Si0.83Ta0.17O1.73N0.24 glass; HSE (remark: a learned potential made the glass); theoretical band gap Eg including band-tail states: 3.81 eV
amorphous Al75Si25 oxide; HSE (remark: a learned potential made the glass); theoretical band gap Eg including band-tail states: 5.46 eV
amorphous Mg39Si39Ta22 oxynitride with 23% N; HSE (remark: a learned potential made the glass); theoretical band gap Eg including band-tail states: 3.96 eV
La0.48Si0.47Ti0.05O1.22N0.36 glass; HSE (remark: a learned potential made the glass); theoretical band gap Eg including band-tail states: 3.98 eV
SiO2–Y2O3–Ta2O5 glass (74.2 mol% SiO2, 18.2 mol% Y2O3, 7.5 mol% Ta2O5); HSE (remark: a learned potential made the glass); theoretical band gap Eg including band-tail states: 5.28 eV
SiO2–Al2O3 glass (73.4 mol% SiO2, 26.6 mol% Al2O3); r²SCAN (remark: a learned potential made the glass); theoretical band gap Eg including band-tail states: 4.66 eV
SiO2–Ta2O5–Al2O3 glass (75.8 mol% SiO2, 21.1 mol% Ta2O5, 3.1 mol% Al2O3); r²SCAN (remark: a learned potential made the glass); theoretical band gap Eg including band-tail states: 3.81 eV
amorphous Al50La24Si18Ti8 oxide; HSE (remark: a learned potential made the glass); theoretical band gap Eg including band-tail states: 4.91 eV